TaNb<sub>2</sub>Si<sub>2</sub> in P4/mbm; DFT (LDA) (remark: doubtful: it includes the strain energy of another functional's geometry); formation energy -0.67 eV/atom
Ca6SSe3Te2 in C2/m; DFT-PBEsol; formation energy -1.91 eV/atom
Sc<sub>3</sub>AsTe<sub>2</sub> in C2/c; hybrid DFT (HSE06) (remark: doubtful: it includes the strain energy of another functional's geometry); formation energy -1.41 eV/atom
ScHf2NiCu2Al3 in Amm2; hybrid DFT (HSE06) (remark: doubtful: it includes the strain energy of another functional's geometry); formation energy -0.52 eV/atom